Sc2(HPO3)3 [P63/m, no. 176], at 300 K by DFT-r2SCAN → a-axis lattice thermal conductivity of a single 100 nm grain 0.91 W/mK, single-grain lattice thermal conductivity κl (b axis, 100 nm grain) 0.91 W/mK, lattice contribution to the thermal conductivity along c within one grain of size 100 nm 3.9 W/mK
KHgCrF6 [P-31c, no. 163] by r2SCAN+U → magnitude of the Hg quadrupole coupling constant 148 MHz, highest-frequency Hg NQR line 74.0 MHz
BaLu2O4 [Pnma, no. 62], La atom occupying a Ba lattice site (LaBa), in the growth that favours it most by r2SCAN with HSE06 band edges (remark: further charges may be stable) → formation energy with the Fermi level at midgap -1.09 eV
CaSc2TiO6 [R3, no. 146], Ca vacancy (VCa) by r2SCAN with HSE06 band edges → (+4/+3) defect level above the top of the valence band 0.60 eV, (+4/+3) defect level below the bottom of the conduction band 4.61 eV, (+3/+2) defect level above the top of the valence band 1.20 eV, (+3/+2) defect level below the bottom of the conduction band 4.01 eV, (+2/+1) defect level above the top of the valence band 1.21 eV, (+2/+1) defect level below the bottom of the conduction band 4.00 eV
Cr2PtN [Pmmn, no. 59] by r2SCAN+SOC → orbital moment μL of N for b-axis magnetisation -0.002 Bohr magnetons, orbital contribution to the Pt magnetic moment with spins oriented along the c axis -0.014 Bohr magnetons, orbital contribution to the N magnetic moment with spins oriented along the c axis 0.002 Bohr magnetons
AgZn2AlSe4 [I-42m, no. 121], Mn atom occupying a Zn lattice site (MnZn), in the growth that favours it most by r2SCAN with HSE06 band edges (remark: further charges may be stable) → formation energy with the Fermi level at midgap -0.02 eV
AlRuO4 [P21/c, no. 14], neutral Ru vacancy (VRu), Ru-rich by DFT-r2SCAN (remark: ends as Al on Ru's site, 4.5 Å from a vacancy of Al) → change in total magnetization 4 Bohr magnetons
Sr2AgRuO6 [R3] by DFT-r2SCAN → single-axis rms displacement u_rms (Ag, 0 K) 0.038 Å, single-axis rms displacement u_rms (Sr, 0 K) 0.046 Å, single-axis rms displacement u_rms (Ru, 0 K) 0.034 Å, single-axis rms displacement u_rms (O, 0 K) 0.066 Å
V2AuGa [P4/mmm, no. 123], Mössbauer signal from 197Au nuclei by DFT-r2SCAN → quadrupole splitting (QS) at the Au site -3.40 mm/s, EFG tensor eigenvalue Vzz for Au -32.1 ×10²¹ V/m², gold electric field gradient (EFG) asymmetry parameter 0.00
TiMnGa5 [P4/mmm, no. 123] by r2SCAN+SOC → orbital contribution to the Mn magnetic moment with spins oriented along the c axis 0.010 Bohr magnetons, mL(Mn) with spins along the a direction 0.022 Bohr magnetons
V2Ru5Ir [Amm2, no. 38] by DFT-r2SCAN → EFG tensor eigenvalue Vzz for Ir -1.27 ×10²¹ V/m², iridium electric field gradient (EFG) asymmetry parameter 0.24, magnitude of the Ir quadrupole coupling constant 25.1 MHz, highest-frequency Ir NQR line 12.6 MHz
K4Au6S5 [P-62c] by r2SCAN+rVV10 → EFG tensor eigenvalue Vzz for Au -50.0 ×10²¹ V/m², gold electric field gradient (EFG) asymmetry parameter 0.23, magnitude of the Au quadrupole coupling constant 661 MHz, highest-frequency Au NQR line 333 MHz
Sc2NiIr [P4/mmm, no. 123] by DFT-r2SCAN → EFG tensor eigenvalue Vzz for Ir 6.92 ×10²¹ V/m²
Rh4IrCu [C2/m, no. 12], Mössbauer signal from 193Ir nuclei by DFT-r2SCAN → quadrupole splitting (QS) at the Ir site 0.62 mm/s, EFG tensor eigenvalue Vzz for Ir 3.99 ×10²¹ V/m², iridium electric field gradient (EFG) asymmetry parameter 0.05
InAlAs2 [R3m, no. 160], neutral Al vacancy (VAl), Al-rich by r2SCAN+rVV10 (remark: ends as As on Al's site beside a vacancy of As) → defect formation energy 3.8 eV
CaTiIr2 [P4/mmm, no. 123] by DFT-r2SCAN → EFG tensor eigenvalue Vzz for Ir 13.7 ×10²¹ V/m², iridium electric field gradient (EFG) asymmetry parameter 0.00, magnitude of the Ir quadrupole coupling constant 269 MHz, highest-frequency Ir NQR line 135 MHz
I-Cu2WS4 [I-42m], Mg on Cu's site by r2SCAN+rVV10 with HSE06 band edges → number of unpaired electrons in the -1 charge state 2
double half-Heusler Ti2Ni2InSb by DFT-r2SCAN → hole effective mass including the polaron correction 1.5 m₀
La2TiVS6 [P21/c] by r2SCAN+SOC → orbital contribution to the Ti magnetic moment with spins oriented along [1 0 0.97] -0.006 Bohr magnetons, orbital contribution to the V magnetic moment with spins oriented along [1 0 0.97] -0.027 Bohr magnetons, orbital contribution to the Ti magnetic moment with spins oriented along [1 0 −0.02] 0.001 Bohr magnetons, orbital contribution to the V magnetic moment with spins oriented along [1 0 −0.02] -0.025 Bohr magnetons
Zr3NbFe8 [R3m, no. 160] by r2SCAN+SOC → orbital contribution to the Nb magnetic moment with spins oriented along the c axis -0.011 Bohr magnetons, mL(Nb) with spins along the a direction -0.012 Bohr magnetons
Ca2FeNi3As4 [P-4m2] by r2SCAN+SOC → orbital contribution to the Fe magnetic moment with spins oriented along the c axis 0.053 Bohr magnetons, mL(Fe) with spins along the a direction 0.076 Bohr magnetons
ZrTeS4 [C2/m, no. 12] by r2SCAN+rVV10 shifted to the HSE06 gap → direct contribution to the absorption coefficient at 589 nm 20 per μm
K2Li2US4 [C2/m] by DFT-r2SCAN → spin splitting between the valence band edges 1.54 eV
AgCO3 [C2/c, no. 15], at 300 K by DFT-r2SCAN → lattice thermal conductivity κL for 100 nm grains 3.2 W/mK, lattice thermal diffusivity αL 1.7 mm²/s, heat-capacity-weighted anharmonic phonon linewidth as a percentage of frequency 2.9
Y2ScAl2 [Immm, no. 71] by DFT-r2SCAN → EFG tensor eigenvalue Vzz for Y 4.20 ×10²¹ V/m², yttrium electric field gradient (EFG) asymmetry parameter 0.12
Li2B6O9F2 [Cc, no. 9], conduction electrons by HSE06+SOC → 900 K Seebeck coefficient when doped to 1e+21 carriers per cubic centimeter -50 uV/K
Ti2CrCu [P4/mmm, no. 123] by DFT-r2SCAN → log-log slope of magnetic moment versus volume 4.41
TaNbPt2 [Cmmm, no. 65] by DFT-r2SCAN → EFG tensor eigenvalue Vzz for Pt -16.2 ×10²¹ V/m², platinum electric field gradient (EFG) asymmetry parameter 0.01
4H-AlN [P63mc], Al on N's site, site 2a at 0 0 0.31, in the growth that favours it most by r2SCAN with HSE06 band edges (remark: further charges may be stable) → formation energy in the +3 charge state with the Fermi level at the valence band maximum -0.84 eV
In4Sb2S9 [P-3c1, no. 165] by HSE06+SOC → 900 K thermoelectric power (TEP) without doping -293 uV/K
monoclinic AlNbO4 [C2/m], Nb on Al's site, in the growth that favours it most by r2SCAN with HSE06 band edges (remark: further charges may be stable) → formation energy in the +2 charge state with the Fermi level at the valence band maximum -6.85 eV, formation energy in the +1 charge state with the Fermi level at the valence band maximum -3.06 eV, formation energy in the 0 charge state with the Fermi level at the valence band maximum 1.28 eV, formation energy in the -1 charge state with the Fermi level at the valence band maximum 5.86 eV
Y6WBi2 [P-62m] by DFT-r2SCAN → Curie temperature TC 85 K, T_MFA 107 K, paramagnetic Curie–Weiss temperature 107 K, magnon bandwidth W 168 meV